compound, case, functional, V 3d contribution to the orbital occupied by the extra electron in the rearranged anion [%], Si 3p contribution to the orbital occupied by the extra electron in the rearranged anion [%], H 1s contribution to the orbital occupied by the extra electron in the rearranged anion [%], Si 3s contribution to the orbital occupied by the extra electron in the rearranged anion [%], square root of the mean-square radius of the rearranged anion's excess-electron orbital [Å]
gaseous V(SiH3)3, name: tris(silyl)vanadium, ωB97M-V//ωB97X-D3(BJ), 73, 15, 5, 4, 1.6